Computed values

According to HSE06, In3Ga3PAs5 in R3 (+1% strain applied along the [0001] axis) has a calculated band gap of 0.44 eV.

At the HSE06+D3 level, NaGaSe2 in Ibam (using the AgGaSe2 cell parameters) shows a calculated band gap of 2.92 eV.

According to LDA, NbSnS4 in Pmmn has a calculated band gap of 0.00 eV.

At the HSE06 level, W2Ru3Ni in Cm (+2.4% biaxial strain in (100), no Poisson relaxation) shows a calculated band gap of 0.00 eV.

At the BLYP level, BaSrCo4O8 in P-3 (-3% strain applied along the [0001] axis) shows a calculated band gap of 0.00 eV.

At the HSE06 level, CoCr2SnO6 in R3 (using the MnCr2SnO6 cell parameters) shows a calculated band gap of 3.72 eV.

At the PBEsol level, indium(I) selenide in Pnnm (pressure: 8 GPa) shows a calculated band gap of 0.00 eV.

According to DD-PBE0, Zn2Al2SiGeO8F2 in C2 has a calculated band gap of 6.70 eV.